Calculations on monoclinic calcium manganese bismuth oxide Ca2MnBiO6 (C2/m) with DFT-PBEsol (remark: not the ground state) yield an isotropic aggregate VP of 5.582 km/s, a transverse sound velocity vt of the polycrystalline aggregate of 2.317 km/s and a Debye temperature derived from elastic moduli of 338.2 K.

With SevenNet-0 (machine-learned potential), we obtain for triclinic InGa5PAs5 (P1) an isotropic aggregate VP of 4.299 km/s, a transverse sound velocity vt of the polycrystalline aggregate of 2.261 km/s and a Debye temperature derived from elastic moduli of 260.6 K.

With DFT-HSE06, we obtain for monoclinic intermetallic Y2Ni2Al3Ga (Cm) an isotropic aggregate VP of 5.806 km/s, a transverse sound velocity vt of the polycrystalline aggregate of 3.400 km/s and a Debye temperature derived from elastic moduli of 431.7 K.

Calculations on cubic sodium barium tantalum oxide NaBa4Ta3O12 (Im-3m) with DFT-PBEsol yield an isotropic aggregate VP of 5.686 km/s, a transverse sound velocity vt of the polycrystalline aggregate of 3.319 km/s and a Debye temperature derived from elastic moduli of 454.9 K.